DFT results

Crystal & Space group & Functional & Result & experimental value \\
\hline
WNi$_2$ & #71 & r2SCAN & per-atom electron population of the occupied W(5d) states 5.1; occupied W 5d band center relative to the Fermi level -3.43 eV; per-atom electron population of the occupied Ni(3d) states 8.8; occupied Ni 3d band center relative to the Fermi level -2.40 eV & - \\
C$_{20}$H$_{19}$N & #2 & r2SCAN+rVV10 & mean Bader charge on carbon atoms 0.02 e; mean Bader charge on hydrogen atoms 0.04 e; mean Bader charge on nitrogen atoms -1.29 e & - \\
CaSn$_3$ & #221 & r2SCAN & computed E$_g$^SOC 0.00 eV & - \\
manganese(IV) oxide & #166 & r2SCAN+U+rVV10 shifted to the HSE06 gap & long-wavelength index of refraction 2.37; ε$_∞$ 5.61; RI at 589 nm 2.51; birefringence Δn at long wavelengths 0.498; optical birefringence at 589 nm 0.575; Abbe number V$_d$ 13 & MnO2 (pyrolusite, P42/mnm): refractive index = 2.4 (at 589 nm) \\
C8H9CoNO6 & P-1 & r2SCAN+rVV10 & main component V$_{zz}$ of the EFG tensor at N -6.17 ×10²¹ V/m²; nitrogen electric field gradient (EFG) asymmetry parameter 0.47; N NQCC (absolute value) 3.05 MHz; max. NQR freq. (N) 2.65 MHz; main component V$_{zz}$ of the EFG tensor at Co 10.2 ×10²¹ V/m²; cobalt electric field gradient (EFG) asymmetry parameter 0.82 & - \\
Sc$_3$Cu$_2$Al$_4$ & #12 & r2SCAN & second-order elastic constant C$_{44}$ 73.3 GPa; second-order elastic constant C$_{55}$ 51.5 GPa; second-order elastic constant C$_{66}$ 68.8 GPa; second-order elastic constant C$_{15}$ -22.7 GPa; second-order elastic constant C$_{25}$ 2.9 GPa; second-order elastic constant C$_{35}$ -23.3 GPa & - \\
Ta2C & Pbcn & r2SCAN & absorption cross section per particle volume (C$_{abs}$/V) for a small sphere immersed in water, 400 to 700 nm 12 μm²/μm³; absorption cross section per particle volume (C$_{abs}$/V) for a small sphere immersed in water, 700 to 1350 nm 4.7 μm²/μm³ & - \\
Rb$_2$NaScBr$_6$ & #225 & r2SCAN+rVV10 shifted to the HSE06 gap & long-wavelength index of refraction 1.77; ε$_∞$ 3.14; RI at 589 nm 1.81; Abbe number V$_d$ 26; direct absorption edge (α = 1 μm⁻¹) 4.64 eV; computed absorption onset relative to the band gap 0.12 eV & - \\
Nd$_3$WO$_6$(BO$_3$) & #173 & r2SCAN & shear modulus of elasticity 60.2 GPa; Young's modulus E 157 GPa; Poisson's ratio σ 0.30; ρ 7.05 g/cm^3; incompressibility K 134 GPa; universal anisotropic index 0.02 & - \\
Ra$_2$ScIrO$_6$ & #225 & r2SCAN & magnetization 0.17 T; DOS spin polarization at E$_F$ -100 % & - \\
RaYAgSe3 & Cmcm & r2SCAN+rVV10 & computed minimum direct band gap 1.96 eV; computed E$_g$^SOC 1.58 eV & - \\
VS$_2$Br$_2$ & #2 & r2SCAN+rVV10 & net magnetization 0.00 μB/atom & - \\
Ba2Pd2Sn & Fdd2 & r2SCAN & real permittivity ε′ at 633 nm -5.8; imaginary permittivity ε″ at 633 nm 16 & - \\
C12H9Cl4NO2 & P-1 & HSE06 & computed band gap 3.52 eV & - \\
C$_{26}$H$_{22}$N$_4$O$_2$ & #2 & r2SCAN+rVV10 & mean Bader atomic volume of carbon 10.4 Å^3; mean Bader atomic volume of hydrogen 5.6 Å^3; mean Bader atomic volume of oxygen 17.1 Å^3; mean Bader atomic volume of nitrogen 16.1 Å^3 & - \\
Ba2DyBiO6 & Fm-3m & r2SCAN & mean Bader charge on barium atoms 1.60 e; mean Bader charge on dysprosium atoms 2.17 e; mean Bader charge on bismuth atoms 2.62 e; mean Bader charge on oxygen atoms -1.33 e & - \\